Simulation summary

NaTlO2 (R-3m), N substituting for O, 1 in 14 / WC / net spin magnetization integrated over the cell: 1 μB / largest atomic spin magnetic moment: 0.625 μB
α-cristobalite SiO2, Sb dopant on a Si site (Sb_{Si}), 1 out of 8 / PBEsol / net spin magnetization integrated over the cell: 1 μB / largest atomic spin magnetic moment: 0.212 μB
PbSiC2 (P3m1), Ga dopant on a Si site (Ga_{Si}) (site 2 of 3), 1 out of 9 / revPBE (remark: doubtful) / net spin magnetization integrated over the cell: 0.007 μB / largest atomic spin magnetic moment: 0.001 μB
Ga4Al4P7As (P3m1), Ge substituting for P (site 3 of 7), 14.3% Ge / PBEsol (remark: doubtful) / net spin magnetization integrated over the cell: 0.331 μB / largest atomic spin magnetic moment: 0.113 μB
sinoite (Si2N2O), neutral vacant Si site (Va_{Si}), 30-atom supercell / AM05 / net spin magnetization integrated over the cell: 4 μB / largest atomic spin magnetic moment: 0.873 μB
WMoS3Se (P3m1), Nb dopant on a W site (Nb_{W}) (site 1 of 2), doped with 25% niobium / LDA (remark: doubtful) / net spin magnetization integrated over the cell: 0.000 μB / largest atomic spin magnetic moment: 0.000 μB
ordered Mg0.75Zn0.25S (Pm-3m), Ag dopant on a Zn site (Ag_{Zn}), 1 out of 4 / PBEsol (remark: doubtful) / net spin magnetization integrated over the cell: 0.405 μB / largest atomic spin magnetic moment: 0.064 μB
ordered Si0.5Ge0.5 (P3m1), P dopant on a Si site (P_{Si}) (site 4 of 6), 1 out of 18 / RPBE (remark: doubtful) / net spin magnetization integrated over the cell: 0.306 μB / largest atomic spin magnetic moment: 0.018 μB